Computed values

amorphous InGaZnO₄ with an OH coverage of 6.9 nm⁻², etch step *In + *OH + HF(g) → *In-F + H2O(g) (HF turning OH into H2O, with its F going to In), 1.16 nm² cell | r²SCAN+rVV10 (remark: one patch of a glass that a learned potential made; the saddle covers only a later part of the step; the surface is metastable, as it has a lower form) | interatomic In-F distance in the activated complex (bond made by the reaction) 2.61 Å | interatomic O-H distance in the activated complex (bond made by the reaction) 1.00 Å | F-H separation at the saddle point (bond broken in the reaction) 1.56 Å | O-In separation at the saddle point (bond broken in the reaction) 2.22 Å | O-Zn separation at the saddle point (bond broken in the reaction) 3.53 Å | lower bound on the barrier's imaginary frequency along the reaction coordinate at the transition state 65 cm-1